Calculations on ZrMnAu₄ (space group P4/mmm) with DFT (r2SCAN) yield a real part of the dielectric constant at a wavelength of 633 nm of 2.8 and an imaginary part of the dielectric constant at a wavelength of 633 nm of 17.
With DFT (r2SCAN), we obtain for CoNi₂Cu (space group Pmmm) a real part of the dielectric constant at a wavelength of 633 nm of -15 and an imaginary part of the dielectric constant at a wavelength of 633 nm of 20.
Calculations on nickel germanide (space group P6₃/mmc) with DFT (r2SCAN) yield a real part of the dielectric constant at a wavelength of 633 nm of -1.7 and an imaginary part of the dielectric constant at a wavelength of 633 nm of 15.
With DFT (r2SCAN), we obtain for Ta₃PdAu (space group I4mm) a real part of the dielectric constant at a wavelength of 633 nm of 5.8 and an imaginary part of the dielectric constant at a wavelength of 633 nm of 21.
Calculations on LaCu₄ (space group I4/mmm) with DFT (r2SCAN) yield a real part of the dielectric constant at a wavelength of 633 nm of -6.8 and an imaginary part of the dielectric constant at a wavelength of 633 nm of 15.
Calculations on La₆GaSn (space group P4/mmm) with DFT (r2SCAN) yield a real part of the dielectric constant at a wavelength of 633 nm of -8.9 and an imaginary part of the dielectric constant at a wavelength of 633 nm of 23.
Calculations on YbAgGe (space group P6̄2m) with DFT (r2SCAN) yield a real part of the dielectric constant at a wavelength of 633 nm of 7.3 and an imaginary part of the dielectric constant at a wavelength of 633 nm of 15.
With DFT (r2SCAN), we obtain for Er₃Pd₂₀P₆ (space group Fm3̄m) a real part of the dielectric constant at a wavelength of 633 nm of -2.3 and an imaginary part of the dielectric constant at a wavelength of 633 nm of 14.